{"compound": "Ba2MnNbO6", "space_group": "Fm-3m", "system": "spins alternating (111) planes", "method": "DFT (PBEsol)", "cell volume per atom [Å³/atom]": 13.0}